Calculated properties

Compound, Symmetry, Case, Theory, Remark, Substitution energy [eV]
tetragonal SrCuSi₃, "I4mm, #107", "indium-for-silicon substitution (In_Si) (5-fold site), 1 in 27", HSE06 hybrid DFT, -, 0.35
trigonal Sc₃RuGa₃Ge₂, "P31m, #157", "lutetium-for-scandium substitution (Lu_Sc), 1 in 9", PET-OMat-S (machine-learned potential), -, -0.01
tetragonal CuIn₃P₂S₂, "P-4m2, #115", "bismuth-for-sulfur substitution (Bi_S), 1 in 8", PET-OMat-S (machine-learned potential), -, 1.93
trigonal Ti₃Ta₄VC₄, "P3m1, #156", "niobium-for-titanium substitution (Nb_Ti) (site 1 of 3), 1 in 12", HSE06 hybrid DFT, -, -0.04
β-MoSi₂, "P6₂22, #180", "rhodium-for-silicon substitution (Rh_Si), 1 in 18", PET-OMAD-S (machine-learned potential), -, 0.58
In6Se5S, P3m1, "Cd substituting for In (site 2 of 6), 1 in 18", r2SCAN+D3(BJ)-ATM, -, 1.04
hexagonal Nb₃Te₄, "P6₃/m, #176", "iodine-for-tellurium substitution (I_Te) (6-fold site), 1 in 16", HSE06 hybrid DFT, -, 0.76
orthorhombic MgRhCo₂C, "Pmmm, #47", "lithium-for-magnesium substitution (Li_Mg), 1 in 6", HSE06 hybrid DFT, doubtful: it includes the strain energy of another functional's geometry, 0.73
monoclinic ordered GaP₀.₂₅As₀.₇₅, "Cm, #8", "tellurium-for-arsenic substitution (Te_As) (site 6 of 6), 1 in 12", HSE06 hybrid DFT, doubtful, 1.41
tetragonal ordered In₀.₂Ga₀.₈Sb, "I-4, #82", "lead-for-gallium substitution (Pb_Ga), 1 in 12", DFT-LDA, doubtful: it includes the strain energy of another functional's geometry, 1.15
monoclinic TeSe₂, "C2, #5", "aluminum-for-tellurium substitution (Al_Te), 1 in 8", r2SCAN+rVV10, doubtful: it includes the strain energy of another functional's geometry, -1.32
trigonal Pd₄Ag₅Sn₃, "P3m1, #156", "arsenic-for-tin substitution (As_Sn) (next to 6 Ag and 6 Sn), 1 in 12", DFT (PBEsol), doubtful, -0.08
NbWS₂Te₂, -, "chlorine-for-sulfur substitution (Cl_S) (next to 2 Nb and 1 W) in a sheet, 1 in 12", r2SCAN+SOC, doubtful: it includes the strain energy of another functional's geometry, -0.15
hexagonal TiB₂, -, "zinc-for-titanium substitution (Zn_Ti), 1 in 8", MACE-MPA-0 (machine-learned potential), -, 5.06
cubic Rh₇Ga, "Fm-3m, #225", "silicon-for-gallium substitution (Si_Ga), 1 in 4", r2SCAN+SOC, -, -0.21
SnGe9Si2, Cm, "Bi substituting for Ge (site 4 of 9), 1 in 27", AM05, doubtful: it includes the strain energy of another functional's geometry, 1.21
trigonal NbSnS₃Se, "P3m1, #156", "bismuth-for-tin substitution (Bi_Sn) (next to 6 S), 1 in 6", MACE-MPA-0 (machine-learned potential), doubtful: it includes the strain energy of another functional's geometry, 1.17
tetragonal Ta₂Co, "I4/mcm, #140", "hafnium-for-tantalum substitution (Hf_Ta), 1 in 16", r2SCAN meta-GGA, -, 0.17
A15 Nb₃Ge, -, "gold-for-germanium substitution (Au_Ge), 1 in 8", r2SCAN meta-GGA, -, 0.80
Sn3Si4C3, P1, "Ge substituting for C (site 3 of 3), 1 in 9", r2SCAN+SOC, doubtful: it includes the strain energy of another functional's geometry, -0.34
trigonal TiTaSi, "P31m, #157", "antimony-for-silicon substitution (Sb_Si) (6-fold site), 1 in 9", BEEF-vdW, doubtful: it includes the strain energy of another functional's geometry, 2.24
hexagonal Mg₂Ag₃Cd₃, "P-6m2, #187", "gallium-for-cadmium substitution (Ga_Cd), 1 in 9", PET-OMAD-S (machine-learned potential), -, 0.04
orthorhombic CaSb₂, "Fddd, #70", "bismuth-for-antimony substitution (Bi_Sb) (next to 4 Ca and 8 Sb), 1 in 16", r2SCAN meta-GGA, doubtful: it includes the strain energy of another functional's geometry, 0.10
tetragonal CoPt₉Ni₂, "P4/mmm, #123", "palladium-for-nickel substitution (Pd_Ni), 1 in 8", DFT (PBEsol), -, 0.15